With HSE06 fit to orders, we obtain for Cu₅FeAl₂Cr₂O₁₀ in C2/m (transition: Curie) a Curie-Weiss temperature from HSE06 energy mapping of -46 K.
With HSE06 fit to orders, we obtain for the strontium copper oxide SrCu₃O₄ in P4/mmm (transition: Néel) a Curie-Weiss temperature from HSE06 energy mapping of -465 K.
Calculations on the yttrium titanium oxide YTi₁₅O₂₄ in R3̄ (transition: Curie) with HSE06 fit to orders yield a Curie-Weiss temperature from HSE06 energy mapping of 22 K.
Calculations on NiFe2O4 in I212121 (transition: Curie) with HSE06 fit to orders yield a Curie-Weiss temperature from HSE06 energy mapping of -913 K.
Calculations on beta-manganese(IV) oxide in P4₂/mnm (transition: either) with HSE06 fit to orders yield a Curie-Weiss temperature from HSE06 energy mapping of -149 K. As measured, MnO2 (P42/mnm) has a Curie-Weiss temperature of -783 K (β (rutile), single crystal, Curie-Weiss fit above the Néel temperature, magnetic susceptibility).
Calculations on the barium molybdenum rhenium oxide Ba₄Mo₂ReO₁₂ in R3̄m (transition: Néel) with HSE06 fit to orders yield a Curie-Weiss temperature from HSE06 energy mapping of -464 K.
With HSE06 fit to orders, we obtain for copper(I) ferrite in Pca2₁ (transition: Néel) a Curie-Weiss temperature from HSE06 energy mapping of -965 K.
With HSE06 fit to orders, we obtain for BiTiOsO6 in P21 (transition: Néel) a Curie-Weiss temperature from HSE06 energy mapping of -293 K.